| Crystal | Space group | Method | Volume [Å³ per atom] |
|---|---|---|---|
| Fe2Al | P-3m1 | GGA-PBEsol | 11.8 |